Cl4 H2 Mg3 (I4/mmm, #139), neutral v_{Mg} center (6-fold site), 36-atom cell by WC → net magnetic moment of the simulation cell (spin only) 2 μB, largest local magnetic moment (spin contribution) 0.830 μB
Se3 Zr1 (P2_1/m, #11), nanosheet, 1 layer by r2SCAN+rVV10 → EA 4.8 eV
Ta3Hf3Ti2Si8 (Pmm2) by PET-OMat-S (machine-learned potential) → formation energy per atom -0.4 eV per atom
C4 Hf2 Nb1 Ti1(010) slab (C2/m, #12), 7.9 Å film by DFT-r2SCAN → WF 3.7 eV
Se4 Sn1 Ta1 (P-3m1, #164), neutral v_{Se} center (next to 3 Ta), 24-atom cell by PBE+D3(BJ) → D(E) averaged from about 0.4 eV below to about 0.4 eV above EF 0.280 states/eV per atom
C3 Nb1 Ta2 (P-3m1, #164) by BLYP (remark: doubtful: it includes the strain energy of another functional's geometry) → formation energy per atom -0.6 eV per atom
α-quartz GeO2 (P3_221, #154) by DFT-PBEsol → unit cell dimension a 4.987 Å, c-axis lattice parameter 5.691 Å, calculated density 4.253 g/cc, avg. NN distance rNN 1.752 Å, average nearest-neighbor distance around Ge (CN = 4) 1.755 Å [expt.: a = 4.982, c = 5.659 Å (hexagonal), density 4.228 g/cm³ (hexagonal, α-quartz type)]
B1 TiC, neutral v_{Ti} center, 32-atom cell by PW91 → D(E) averaged from about 0.4 eV below to about 0.4 eV above EF 0.247 states/eV per atom
In3Al3As5Sb (Cm) by DFT-PBE → unit cell dimension a 14.08 Å, lattice parameter b 4.273 Å, c-axis lattice parameter 12.09 Å, β (conventional cell) 115.2 degrees
Al3 As2 Sb1 (P3m1, #156), Te_{As} center (site 1 of 2), 1 in 8 by DFT-PBE → unit cell dimension a 4.225 Å, c-axis lattice parameter 10.25 Å, average distance from the dopant site to its 4 nearest neighbors 2.759 Å, ΔV_atom/V_atom 2.780 %
2H-CuInO2 (P63/mmc), (11-20) surface, 6.7 Å film by LDA+U (remark: doubtful: it includes the strain energy of another functional's geometry) → E_surf 1.2 J/m2
Ga5PAs4 (R3m) by PET-OMat-S (machine-learned potential) → atomic volume 23 Å³ per atom